Simulation summary

NbWO₄ [No. 109], neutral W-site vacancy, cell size N_atoms = 36 by r2SCAN => mean outward shift of the defect site's first shell of neighbours 0.211 Å, largest shift of a host atom 0.294 Å
Ru2CoNi3 [P3m1], (11-20) surface, 7.8 Å film by PBEsol => net moment 0.54 μB/atom
RbKCaH₄ (100) [No. 107], 8.8-Å-thick slab by HSE12s => electron affinity 0.71 eV
Ti₂NiZn₅ [No. 139] by LDA (remark: doubtful: it includes the strain energy of another functional's geometry) => energy of formation -0.22 eV/atom
Mg₅Au₄Ge [No. 123], neutral Mg-site vacancy (site 2 of 3), 40-atom cell, chemical potentials of the pure elements by PBEsol => defect formation energy 1.77 eV
Mg₄CuGa [No. 97], Mg-site Ag, 1 out of 16 by r2SCAN => density of states within about 0.4 eV of the Fermi level 0.339 states/eV per atom
La₃Cu₂Sn₂ (100) [No. 71], 8.8-Å-thick slab by r2SCAN => work function 3.14 eV
V₂Al₃ [No. 213] by OFR2 (remark: doubtful: it includes the strain energy of another functional's geometry) => energy of formation -0.16 eV/atom
Sc₅Pd₄Al (110) [No. 123], 9.3-Å-thick slab by N12 => density of states within about 0.2 eV of the Fermi level 0.695 states/eV per atom
Hg3Se2Te [Cc], As substituting for Te, 1 in 6 by SG4 (remark: doubtful: it includes the strain energy of another functional's geometry) => substitution energy 0.95 eV
YNi₃AlTl [No. 74] by LAK (remark: doubtful: it includes the strain energy of another functional's geometry) => energy of formation -0.13 eV/atom
Ag2CdSnSe4 [Pm] by r2SCAN => lattice constant a 7.068 Å, lattice constant b 4.224 Å, lattice constant c 7.576 Å